Computed values

We ran SevenNet-0 (machine-learned potential) on the (11-20) surface of MgZnO2 (P3m1) (8.2 Å film) and found that its E_surf is 1.1 J/m².

When the (100) orthorhombic VPtNi surface (#44) (d_slab = 4.0 Å) is calculated with GGA-PBEsol, the E_surf is 2.7 J/m².

When the (112̄0) trigonal GaAlAsSb surface (#156) (d_slab = 4.2 Å) is calculated with GGA-PBE (remark: doubtful: it includes the strain energy of another functional's geometry), the E_surf is 0.4 J/m².

We ran DFT-LDA on the (110) tetragonal HfSiO₄ surface (#141) (d_slab = 7.0 Å) (remark: doubtful: it includes the strain energy of another functional's geometry) and found that its E_surf is 1.7 J/m².

We ran GGA-PBE on the (112̄0) rhombohedral B₂AsSb surface (#160) (d_slab = 8.9 Å) (remark: doubtful: it includes the strain energy of another functional's geometry) and found that its E_surf is 1.2 J/m².

We ran PET-MAD-S 1.6 (machine-learned potential) on the (100) orthorhombic NbTiO₄ surface (#65) (d_slab = 10.0 Å) and found that its E_surf is 1.0 J/m².

We ran GGA-PBEsol on the (001) monoclinic HfZrO₄ surface (#14) (d_slab = 10.8 Å) (remark: doubtful: it includes the strain energy of another functional's geometry) and found that its E_surf is 1.4 J/m².

We ran GGA-PBEsol on the (010) orthorhombic LiBC₅ surface (#38) (d_slab = 11.5 Å) (remark: doubtful: it includes the strain energy of another functional's geometry) and found that its E_surf is 3.4 J/m².

When the (100) D023-ZrGa₃ surface (d_slab = 6.0 Å) is calculated with r²SCAN (remark: doubtful: it includes the strain energy of another functional's geometry), the E_surf is 1.4 J/m².

When the (100) gamma-P₃N₅ surface (d_slab = 6.5 Å) is calculated with GGA-PBEsol (remark: doubtful: it includes the strain energy of another functional's geometry), the E_surf is 3.7 J/m².

When the (110) surface of FeCoNi (I4mm) (8.7 Å film) is calculated with MEAM (force field), the E_surf is 2.1 J/m².

We ran GGA-PBE on the (11-20) surface of CdZnSSe (P3m1) (4.1 Å film) and found that its E_surf is 0.2 J/m².